First-principles data

crystal & symmetry & method & ħω_p (intraband, unscreened) [eV] & lowest plasmon energy [eV] & width of the transparent region above the plasmon frequency [eV] & localized surface plasmon resonance quality factor −ε$_{1}$/ε$_{2}$ at 633 nm & solar absorptance of an opaque sample [%] & VLT (10 nm film) [%] \\
\hline
MgPdCuAl & F-43m & DFT-r2SCAN & 8.26 & 2.32 & 0.00 & 2.2 & 24 & 60 \\